Calculated properties

Q: What does GGA-PBEsol give for SrH2CdO2Cl2 [P3m1, #156]?
A: The bulk modulus is 44 GPa.

Task: estimate the HISS result for Au2Cu [C2/m, #12].
Answer: calculated band gap 0.0 eV

Task: estimate the TM result for K2PtO2 [Cmc21] (remark: doubtful).
Answer: CBM effective mass 1.63 m_0

Q: What does AM05+SOC give for SrPdTe [P-6m2, #187]?
A: The volume per atom is 26 Å³/atom.

Task: estimate the GGA-PBEsol result for BaCuZnSn [R3m, #160].
Answer: volume per atom 25 Å³/atom

Task: estimate the SevenNet-0 (machine-learned potential) result for BaCdTiSe4 [P4/nbm, #125].
Answer: volume per atom 33 Å³/atom

Q: What does SevenNet-l3i5 (machine-learned potential) give for ZnAu2Sn [Pm, #6] (remark: doubtful: it relaxed to a cell whose proportions differ from the given one's by over 8%)?
A: The volume per atom is 21 Å³/atom.

Q: What does HSE06 hybrid DFT give for Au3Al2 [I4/mmm] (remark: doubtful: it includes the strain energy of another functional's geometry)?
A: The E_f is -0.3 eV per atom.

Q: What does HSE06 hybrid DFT give for BaSrZrS4 [P21/m, #11]?
A: The calculated band gap is 3.3 eV.

Q: What does r2SCAN meta-GGA give for CsKNaSb [P-3m1, #164] (uniaxial strain ∥ [11-20]: -4.5%, transverse dimensions constant)?
A: The frequency of the lowest Γ-point optical mode (negative values denote imaginary frequencies) is 36.40 cm^-1.

Q: What does r2SCAN meta-GGA give for Ga4PAs2Sb [P-4m2, #115]?
A: The S-wave velocity of the polycrystalline material is 2.954 km/s and the elastic Debye temperature θD is 340.3 K.

Q: What does GGA-PBEsol give for Ga4P2AsSb [P-4m2, #115]?
A: The E_f is -0.3 eV per atom.

Q: What does GGA-PBEsol give for CdZn4Se4Te [Cm, #8]?
A: The a is 13.64 Å, the b is 4.101 Å, the unit-cell edge length c is 10.07 Å, the density is 5.545 g/cc, the mean nearest-neighbour (NN) spacing is 2.473 Å and the cell angle beta (conventional cell) is 119.6 degrees.

Q: What does HSE06+BSE give for SrHOI [P63mc] (-3% biaxial strain in the (0001) plane, other dimensions held)?
A: The refractive index at 589 nm including excitonic effects is 2.040.

Q: What does r2SCAN meta-GGA give for Al3P2As [Imm2, #44] (biaxial ε∥ = -0.8%, (001) plane) (remark: without LO-TO splitting)?
A: The highest optical phonon frequency at Γ is 442 cm^-1.

Q: What does r2SCAN meta-GGA give for Ta2SiGe [Amm2, #38]?
A: The E_f is -0.2 eV per atom.